Simulation summary

monoclinic FeMnO8Re2 (Cm) by r²SCAN+U -> maximum local moment m_max 3.99 μB, volume magnetization μ0M 0.00 T, min(E_non-FM) − EFM -63 meV per magnetic atom